Computed values

crystal; system; theory; remark; clamped-ion term e33^(0) [C m⁻²]; internal-strain term of e33 [C m⁻²]
polar Pca2₁ ZrO₂ containing Ba on 6.25% of cation sites together with compensating O-site vacancies on 3.12% of O sites; Zr₃₀Ba₂O₆₂ SQS (one configuration), (001) film, in-plane strain -2% biaxial, single domain, long axis labelled 1, polarization axis labelled 3 with its sense taken from the fluorite parent; r²SCAN+rVV10; functionals disagree widely; 0.57; -1.67